First-principles data

Within r2SCAN+SOC, the GaAu2Te3 (010) surface [Cc] (6.6 Å thick film) (remark: doubtful: it includes the strain energy of another functional's geometry) is found to have a specific surface energy of 0.30 J m-2.
The (110) surface of HfO2 [Pca21] (10.9 Å film) was studied in HSE06, where its specific surface energy equals 1.64 J m-2.